According to PET-OMat-S (machine-learned potential), the (112̄0) surface plane of HfTa₂NbN₄ (P3m1, trigonal) (6.0 Å slab) has a surface energy of 2.09 J/m².

At the r2SCAN+rVV10 level, the (010) surface plane of HfNbCoSi₂ (C2/m, monoclinic) (7.6 Å slab) (remark: doubtful: it includes the strain energy of another functional's geometry) shows a surface energy of 2.89 J/m².

At the r2SCAN+rVV10+SOC level, the (010) surface of Pb3SnSe2Te2 (Cm) (4.4 Å film) (remark: doubtful: it includes the strain energy of another functional's geometry) shows a surface energy of 0.30 J/m².

At the r2SCAN+rVV10 level, the (001) surface plane of ReSeTe (F4̄3m, cubic) (15.3 Å slab) shows a surface energy of 0.77 J/m².

At the GGA-PBEsol level, the (101) surface plane of BaNiAuP (P4/nmm, tetragonal) (3.7 Å slab) shows a surface energy of 0.81 J/m².

According to GGA-PBEsol, the (100) surface plane of TiMoSi₄ (C2/m, monoclinic) (13.5 Å slab) has a surface energy of 1.46 J/m².

According to MACE-MPA-0 (machine-learned potential), the (010) surface plane of FeNiB₂ (P2₁/m, monoclinic) (9.0 Å slab) has a surface energy of 2.58 J/m².

At the PET-OMat-S (machine-learned potential) level, the (101̄0) surface plane of SrAu₂AgAl₂ (P3̄m1, trigonal) (11.5 Å slab) shows a surface energy of 1.06 J/m².

At the r2SCAN+rVV10 level, the (100) surface plane of V₂MoO₆ (P4₂/mnm, tetragonal) (7.0 Å slab) (remark: doubtful: it includes the strain energy of another functional's geometry) shows a surface energy of 0.91 J/m².

At the PET-MAD-S 1.6 (machine-learned potential) level, the (001) surface plane of Nb₂Pt₃ (Immm, orthorhombic) (21.2 Å slab) shows a surface energy of 2.34 J/m².

At the optB88-vdW level, the (110) surface plane of Hf₃SiN (Cmcm, orthorhombic) (12.9 Å slab) (remark: doubtful: it includes the strain energy of another functional's geometry) shows a surface energy of 2.52 J/m².

At the PET-OMat-S (machine-learned potential) level, the (110) surface of HgTl (Pm-3m) (13.3 Å film) shows a surface energy of 0.15 J/m².

According to HSE, the (0001) surface plane of Nb₄VSn₂ (R3̄m, rhombohedral) (13.1 Å slab) (remark: doubtful: it includes the strain energy of another functional's geometry) has a surface energy of 2.72 J/m².

According to GGA-PBEsol, the (110) surface plane of Ru₂Ni₂Cu (I4/mmm, tetragonal) (7.4 Å slab) has a surface energy of 2.81 J/m².

According to LDA, the (010) surface plane of PtCu₂Al (C2/m, monoclinic) (8.3 Å slab) (remark: doubtful: it includes the strain energy of another functional's geometry) has a surface energy of 2.40 J/m².

According to SG4, the (010) surface of B3NPAs (Cm) (5.9 Å film) (remark: doubtful: it includes the strain energy of another functional's geometry) has a surface energy of 0.28 J/m².

At the HSE level, the (101̄0) surface plane of RuRh₂Ga₃ (P3̄m1, trigonal) (11.0 Å slab) (remark: doubtful: it includes the strain energy of another functional's geometry) shows a surface energy of 2.17 J/m².

According to r2SCAN+SOC, the (101̄0) surface plane of Ag₅Cu₄ (P3̄m1, trigonal) (9.6 Å slab) (remark: doubtful: it includes the strain energy of another functional's geometry) has a surface energy of 1.03 J/m².

At the HSE level, the (112̄0) surface plane of Mg₃Pd (P6₃/mmc, hexagonal) (11.5 Å slab) (remark: doubtful: it includes the strain energy of another functional's geometry) shows a surface energy of 0.90 J/m².

At the PET-OMat-S (machine-learned potential) level, the (100) surface of LaYBC2 (I4mm) (9.4 Å film) (remark: doubtful: the cell's symmetry or starting geometry may have kept it from a lower structure) shows a surface energy of 1.16 J/m².

According to MEAM (force field), the (112̄0) surface plane of MnFe₂Co (P6̄m2, hexagonal) (4.9 Å slab) has a surface energy of 2.42 J/m².

At the GGA-PBEsol level, the (112̄0) surface plane of HfZrCN (P3m1, trigonal) (4.8 Å slab) shows a surface energy of 3.12 J/m².

At the GGA-PBEsol level, the (110) surface plane of Ir₅Pt (P4/mmm, tetragonal) (5.8 Å slab) shows a surface energy of 3.09 J/m².

According to PET-OMat-S (machine-learned potential), the (110) surface of WCo3Al2 (P4/mmm) (3.9 Å film) has a surface energy of 2.42 J/m².